Calculated properties

Crystal & Space group & Functional & Remark & Electronic DOS in a window of about ±0.4 eV centered on the Fermi energy [states/eV per atom] \\
\hline
Nb3Mn8Zn & P3m1 & SCAN+rVV10 & doubtful: the average over energy may be far from the value at the Fermi level itself, and can even change the other way & 1.068 \\